{"formula": "the gas-phase dissociative electron attachment e⁻ + AlOI → AlI + O⁻", "xc": "ωB97M-V//ωB97X-D3(BJ)", "remark": "not checked against measurements", "thermochemical threshold energy at 0 K [eV]": 2.81}
{"formula": "the aqueous oxidation of the Si-Ge bond of SiH3-GeH3 (a cluster model of SiGe) by H2O2", "case": "3 further explicit waters, etchant at 1 mol/L, multistep oxidation", "xc": "DLPNO-CCSD(T)/CBS//B3LYP-D4 plus ωB97M-V/SMD solvation", "remark": "this method missed its lab check; the change with temperature is unreliable; ωB97M-V's barriers for Ge and SiGe are far above those from measured etch rates", "log10 of the Eyring rate per bond in s⁻¹ (80 °C, 1 mol/L of etchant)": -9.5}
{"formula": "pair of neutral N and V atoms in vacuum", "case": "sign convention: + for a positive V end, state: lowest found", "xc": "scalar-relativistic r²SCAN", "dipole moment (0.1 Å apart) [D]": 4.26, "dipole moment (0.125 Å apart) [D]": 4.17, "dipole moment (0.15 Å apart) [D]": 3.99, "dipole moment (0.2 Å apart) [D]": 3.52, "dipole moment (0.25 Å apart) [D]": 2.86, "dipole moment (0.3 Å apart) [D]": 1.87}
{"formula": "clean β-Si3N4(0001) surface", "case": "band of the scissor of CH2 bonded to C and N (mixed with the antisymmetric deformation of CH3 bonded to C; the higher in wavenumber of 2 such; one mode per cell) at the reacting site after the step Hf(NEtMe)4 → Hf(NEtMe)3* + NEtMe*, cell covering 1.5 square nanometres", "xc": "PBEsol", "remark": "such values missed their lab check in r2SCAN+rVV10; the product may have lower forms", "harmonic wavenumber [cm-1]": 1415}
{"formula": "surface reaction IrHF5_ads → IrF5_ads + H_ads on IrAl(110), Al/Ir termination", "xc": "RPBE//rev-vdW-DF2", "activation barrier from the adsorbed reactant [eV]": 0.09}
{"formula": "TiSi", "sg": "Pnma", "case": "(101)-oriented surface, outer planes as cut: Si/TiSi/Ti/Ti at depths of 0.0/0.4/1.4/1.8 Å, axes: 6.5 × 3.6 × 5.0 Å", "xc": "r²SCAN+rVV10//rev-vdW-DF2", "remark": "not checked against measurements", "work function [eV]": 4.78}
{"formula": "hydrogenated amorphous silicon carbonitride (SiCN:H) with 39% H (modelled as Si36N22C28H54)", "case": "reaction Si-H + CH3OH → Si-OCH3 + H2 of one molecule with one Si-H bond, at one 1.5 Å bond picked as typical, with the attacked Si bonded to 1 H, 1 N and 2 C, and the leaving H to 1 Si, with the molecule beside it, before it reacts", "xc": "r²SCAN+rVV10", "remark": "the glass is a bond-switching model", "Bader charge of the attacked Si [e]": 2.77, "Bader charge of the leaving H [e]": -0.68, "Bader charge of the molecule's O [e]": -1.17, "Bader charge of the transferred H [e]": 0.59}
{"formula": "amorphous oxide of In and Zn in the atomic ratio 1:1", "case": "In atom (neighbours O at 2.03, 2.12, 2.14, 2.21 and 2.24 Å; nearest metal Zn at 3.04 Å; 4.92 Å from the defect) at an O vacancy holding one H (charge 0; as H on metal; the missing O was bonded to 2 In and 2 Zn; nearest metals In at 2.0 Å, Zn at 2.1 Å, In at 2.2 Å, Zn at 2.3 Å and Zn at 3.0 Å)", "xc": "HSE06 on r²SCAN geometries", "remark": "not checked against measurements; a learned potential made the glass; it may ionize in a larger cell; this method's Ga and In couplings were 30 to 70% too small in two measured radicals; the isotropic part lacks core polarization; this form is never the stable one in HSE06", "isotropic ¹¹⁵In hyperfine coupling [MHz]": 91.0, "principal ¹¹⁵In hyperfine value (smallest in size) [MHz]": 79.0, "principal ¹¹⁵In hyperfine value (middle in size) [MHz]": 81.0, "principal ¹¹⁵In hyperfine value (largest in size) [MHz]": 111}
{"formula": "the gas-phase dissociative ionization e⁻ + PbMe2 → PbMe + CH3⁺ + 2 e⁻", "xc": "PBE0-D3(BJ)//ωB97X-D3(BJ)", "remark": "not checked against measurements", "thermochemical threshold energy at 0 K [eV]": 11.83}
{"formula": "C", "sg": "Fd-3m", "case": "Pd on C's site, charge -1, 3 unpaired electrons, no free-carrier scattering", "xc": "r²SCAN + T-matrix and Boltzmann transport", "remark": "this method missed its lab check on dopants that give free carriers; leaves out scattering by the defect's spin or reorientation; rough, as it's largely extrapolated to long waves", "lattice thermal conductivity at 300 K (1e21 defects/cm³) [W/(m K)]": 120}
{"formula": "gas-phase reaction PH2(NMe2) → PH + HNMe2", "xc": "r²SCAN-D4//PBE0-D3(BJ)", "remark": "not checked against measurements", "reaction enthalpy at 298 K [kJ/mol]": 201.1}
{"formula": "the reaction Al(acac)(CH3)2* → Al(CH3)2* + acac* on Al-terminated θ-CuAl2(001)", "case": "acac: acetylacetonate", "xc": "r²SCAN+rVV10//rev-vdW-DF2", "remark": "the same calculation in rev-vdW-DF2 missed its lab check", "activation barrier from the adsorbed reactant [eV]": 0.80, "energy of the transition state relative to the gas-phase reactant [eV]": -1.19}